DFT results

We ran DFT (PBE) on Sc3AlN (Pm-3m) and found that its VRH Poisson's ratio is 0.188, its polycrystalline longitudinal sound velocity is 8.136 km/s, its transverse elastic wave velocity in the polycrystal is 5.043 km/s and its θ$_{D}$ from the mean sound velocity is 640.5 K.
When ordered Sn$_{0.25}$Si$_{0.75}$O$_{2}$ (No. 65) (shear strain of +1.12% between the [010] and [001] directions) is calculated with GLLB-SC, the orientationally averaged effective hole mass (harmonic average) is 1.863 m_e.
When ordered Cd$_{0.25}$Zn$_{0.75}$Te (No. 8) is calculated with DFT (PBEsol) (remark: doubtful), the static relative permittivity is 11.3.
We ran PET-OMAD-S (machine-learned potential) on La$_{5}$Sb$_{3}$ (No. 193) and found that its cell volume per atom is 31.8 Å3/atom.